{"formula": "Zr3VS8", "sg": "R-3m", "case": "sheet, 1 layer", "xc": "HSE06+D3(BJ)", "maximum site-projected spin moment [Bohr magnetons]": 1.057}
{"formula": "Ru2Si", "case": "slab model of the (010) surface, about 8 Å thick, with W for the outermost Ru", "xc": "HSE06", "electronic density of states near the Fermi level (within about 0.2 eV) [states/eV per atom]": 0.521}
{"formula": "PtVMoSe6", "case": "Va_{Se}[0] defect (next to 2 Mo and 1 Pt) in a sheet, 27-atom cell", "xc": "MS-PBEl", "electronic density of states near the Fermi level (within about 0.4 eV) [states/eV per atom]": 0.431}
{"formula": "Co2PdNi", "sg": "P-6m2, No. 187", "xc": "SevenNet-0 (machine-learned potential)", "remark": "without LO-TO splitting", "ω_max(Γ) [cm^-1]": 303}